## orthorhombic CoTe2 (space group Pnnm)
DFT-r2SCAN results
enthalpy of formation: -0.2 eV per atom
experimental value: formation enthalpy = -19.5 kcal/mol (measured at 603-723 K, corrected to 298 K with estimated heat capacity change, emf cell)

## Te2O5(100) (space group P21)
DFT-r2SCAN results
surface energy σ: 0.7 J/m^2